Simulation summary

HSE06 ΔSCF on r2SCAN+rVV10 geometries predicts that a surface Si atom (bonded to H and 3 Si; 0.9 Å below the adsorbate-free surface's top heavy atom) beside reacted NF3 (split into F2N (on Si) and F (on Si)) on (111) face of silicon whose topmost atoms each carry a single hydrogen atom (adsorbed at a surface density of 0.87 × 10¹⁴ per cm²) (remark: other products may be lower) has a core-level Si 2p3/2 binding energy (from the vacuum level of the adsorbate-free surface, calibrated to one measured line) of 104.21 eV and a core-level Si 2p3/2 binding-energy shift (relative to the substrate's own line) of 0.15 eV. r2SCAN ΔSCF on r2SCAN+rVV10 geometries predicts that a Si atom (in C2H8NSi; bonded to 2 H and N, and to O of the surface) of the adsorbed product of the step O-SiH(NMe2)2* → O-SiH2(NMe2)* + MeN=CH2 (earlier: SiH(NMe2)3 binds at O-H and loses NMe2 as HNMe2) on OH-terminated α-cristobalite SiO₂(101) bearing 4.9 single Si–OH groups per square nanometer (adsorbed at a surface density of 0.61 × 10¹⁴ per cm²) (remark: its lab check passed, but had no case like this; the product may have lower forms) has a core-level Si 2p3/2 binding energy (from the vacuum level of the adsorbate-free surface, calibrated to one measured line) of 107.55 eV, a core-level Si 2p3/2 binding-energy shift (relative to the substrate's own line) of -1.09 eV, an initial-state part of the Si 2p3/2 shift (relative to the substrate's own line) of -0.98 eV and a final-state (screening) part of the Si 2p3/2 shift (relative to the substrate's own line) of -0.11 eV.